Simulation summary

rutile TiO2 in P42/mnm, Nb on Ti's site / DD-RSH-CAM / nearest-neighbour Nb–O distance, charge state +1: 1.95 Å / off-center displacement of Nb (charge state +1): 0.01 Å / nearest-neighbour Nb–O distance, charge state 0: 1.90 Å / off-center displacement of Nb (charge state 0): 0.04 Å
tetragonal HfO₂, Nb-for-Hf substitution (Nb_Hf) / hybrid DFT (HSE06) / nearest-neighbour Nb–O distance, charge state +1: 1.91 Å / off-center displacement of Nb (charge state +1): 0.00 Å / nearest-neighbour Nb–O distance, charge state 0: 2.00 Å / off-center displacement of Nb (charge state 0): 0.01 Å / nearest-neighbour Nb–O distance, charge state -1: 2.13 Å / off-center displacement of Nb (charge state -1): 0.01 Å
cubic Y₂O₃, Nb-for-Y substitution (Nb_Y), Wyckoff 8a site, 6-fold coordinated by O, mean neighbour distance 2.28 Å / DFT (r2SCAN) / nearest-neighbour Nb–O distance, charge state 0: 2.18 Å / off-center displacement of Nb (charge state 0): 0.01 Å / nearest-neighbour Nb–O distance, charge state -1: 2.30 Å / off-center displacement of Nb (charge state -1): 0.10 Å
hexagonal La₂O₃, Nb-for-La substitution (Nb_La) / DD-RSH-CAM (remark: this charge state isn't settled) / nearest-neighbour Nb–O distance, charge state +3: 1.85 Å / off-center displacement of Nb (charge state +3): 0.40 Å
ceria (CeO₂), Nb-for-Ce substitution (Nb_Ce) / hybrid DFT (HSE06) (remark: this charge state isn't settled) / nearest-neighbour Nb–O distance, charge state +2: 1.91 Å / off-center displacement of Nb (charge state +2): 0.11 Å / nearest-neighbour Nb–O distance, charge state +1: 1.90 Å / off-center displacement of Nb (charge state +1): 0.02 Å / nearest-neighbour Nb–O distance, charge state 0: 1.89 Å / off-center displacement of Nb (charge state 0): 0.05 Å
α-quartz SiO2 in P3221, Nb on Si's site / DD-RSH-CAM / nearest-neighbour Nb–O distance, charge state -3: 1.89 Å / off-center displacement of Nb (charge state -3): 0.78 Å
α-Al₂O₃ in R-3c, No. 167, Nb-for-Al substitution (Nb_Al) / DD-RSH-CAM / nearest-neighbour Nb–O distance, charge state -1: 2.11 Å / off-center displacement of Nb (charge state -1): 0.03 Å
Pb₂ZrTiO₆ in R3m, No. 160, Nb-for-Zr substitution (Nb_Zr) / hybrid DFT (HSE06) / nearest-neighbour Nb–O distance, charge state +1: 1.86 Å / off-center displacement of Nb (charge state +1): 0.01 Å / nearest-neighbour Nb–O distance, charge state 0: 1.85 Å / off-center displacement of Nb (charge state 0): 0.04 Å / nearest-neighbour Nb–O distance, charge state -1: 1.88 Å / off-center displacement of Nb (charge state -1): 0.06 Å
zircon (ZrSiO₄), Nb-for-Si substitution (Nb_Si) / DFT (r2SCAN) / nearest-neighbour Nb–O distance, charge state +1: 1.82 Å / off-center displacement of Nb (charge state +1): 0.00 Å / nearest-neighbour Nb–O distance, charge state 0: 1.87 Å / off-center displacement of Nb (charge state 0): 0.00 Å / nearest-neighbour Nb–O distance, charge state -1: 1.91 Å / off-center displacement of Nb (charge state -1): 0.00 Å